First-principles data

Crystal; Space group; System; Method; Result
TaSi2; P3112, no. 151; Zn atom occupying a Si lattice site, on 1 of 18 sublattice sites; r²SCAN; electronic density of states near the Fermi level (within about 0.4 eV) 0.265 states/eV per atom
HgGa4Sb4Te; R3m; -; SevenNet-l3i5 (machine-learned potential); "C44 13.64 GPa; Poisson's ratio (Hill) 0.250; longitudinal sound speed in the polycrystalline material 2.813 km s⁻¹; shear sound speed (polycrystalline) 1.623 km s⁻¹; θD from the mean sound velocity 170.8 K"